Computed values

We ran PBEsol on HSE06 geometries on manganese on the silicon site in β-trisilicon tetranitride (charge -2, spin 5/2, about Cs symmetry, nucleus: N with 2 Si at 1.64 Å and 1 Mn at 1.99 Å, 1.99 Å from the atom with the most spin) and found that its ¹⁴N Fermi contact hyperfine constant is 1.16 MHz, its axial part b of the ¹⁴N hyperfine interaction (A∥ = a_iso + 2b) is 0.49 MHz, its ¹⁴N nuclear quadrupole coupling constant is 1.19 MHz and its spin density integrated over the atom's Voronoi cell is 0.102 electrons.

We ran DD-PBE0 on HSE06 geometries on a nitrogen–hydrogen defect pair (N_C–H_i) in carbon [Fd-3m, #227] (charge +1, spin 1/2, about C3v symmetry, nucleus: N with 1 H at 1.07 Å and 3 C at 1.49 Å, part of the defect, 2.27 Å from the atom with the most spin) and found that its ¹⁴N Fermi contact hyperfine constant is 54.3 MHz, its axial part b of the ¹⁴N hyperfine interaction (A∥ = a_iso + 2b) is 15.6 MHz, its ¹⁴N nuclear quadrupole coupling constant is -2.65 MHz and its spin density integrated over the atom's Voronoi cell is 0.223 electrons.

We ran PBEsol on HSE06 geometries on interstitial N in wurtzite AlN [P63mc] (charge 0, spin 1/2, about Cs symmetry, nucleus: N with 1 N at 1.36 Å and 2 Al at 1.83 to 1.84 Å, part of the defect and with the most spin) and found that its ¹⁴N Fermi contact hyperfine constant is 11.3 MHz, its axial part b of the ¹⁴N hyperfine interaction (A∥ = a_iso + 2b) is 27.8 MHz, its ¹⁴N nuclear quadrupole coupling constant is -4.73 MHz and its spin density integrated over the atom's Voronoi cell is 0.549 electrons.

We ran r2SCAN on HSE06 geometries on fluorine on the nitrogen site in wurtzite gallium(III) nitride [P6_3mc, #186] (charge +1, spin 1/2, about Cs symmetry, nucleus: N with 4 Ga at 1.90 to 1.98 Å, 3.29 Å from the atom with the most spin) (remark: this charge is never the stable one; in a test radical the isotropic part was over 25% off the all-electron value) and found that its ¹⁴N Fermi contact hyperfine constant is 5.50 MHz and its axial part b of the ¹⁴N hyperfine interaction (A∥ = a_iso + 2b) is 0.65 MHz.

We ran DD-PBE0 on HSE06 geometries on a vacancy–vacancy defect pair (V_N–V_Si) in sinoite (disilicon dinitride oxide) (charge +1, spin 1, about C1 symmetry, nucleus: N with 1 N at 1.40 Å and 2 Si at 1.82 to 1.95 Å, 5.05 Å from the atom with the most spin) and found that its ¹⁴N Fermi contact hyperfine constant is 12.0 MHz, its axial part b of the ¹⁴N hyperfine interaction (A∥ = a_iso + 2b) is 12.7 MHz and its spin density integrated over the atom's Voronoi cell is 0.477 electrons.

When a vacancy of N in BN [F-43m] (charge +2, spin 1/2, about Td symmetry, nucleus: N with 4 B at 1.54 to 1.57 Å, 3.78 Å from the atom with the most spin, mean of 12 alike) is calculated with DD-PBE0 on HSE06 geometries, the ¹⁴N Fermi contact hyperfine constant is 1.05 MHz, the axial part b of the ¹⁴N hyperfine interaction (A∥ = a_iso + 2b) is 0.14 MHz, the ¹⁴N nuclear quadrupole coupling constant is 0.14 MHz and the spin density integrated over the atom's Voronoi cell is 0.002 electrons.

When nitrogen on the oxygen site in rock-salt magnesia (charge +1, spin 1, about D3d symmetry, nucleus: N with 6 Mg at 2.22 Å, part of the defect and with the most spin) is calculated with DD-PBE0 on HSE06 geometries, the ¹⁴N Fermi contact hyperfine constant is 10.1 MHz, the axial part b of the ¹⁴N hyperfine interaction (A∥ = a_iso + 2b) is -19.4 MHz, the ¹⁴N nuclear quadrupole coupling constant is -7.54 MHz and the spin density integrated over the atom's Voronoi cell is 1.579 electrons.

We ran DD-PBE0 on HSE06 geometries on a nitrogen–vacancy defect pair (N_C–V_Si) in 4H-carborundum (4H polytype, charge -2, spin 1/2, on the hexagonal site of C and the quasi-cubic site of Si, about C1 symmetry, nucleus: N with 3 Si at 1.76 to 1.77 Å, part of the defect, 3.49 Å from the atom with the most spin) and found that its ¹⁴N Fermi contact hyperfine constant is 0.05 MHz, its axial part b of the ¹⁴N hyperfine interaction (A∥ = a_iso + 2b) is 0.41 MHz, its ¹⁴N nuclear quadrupole coupling constant is -2.73 MHz and its spin density integrated over the atom's Voronoi cell is 0.006 electrons.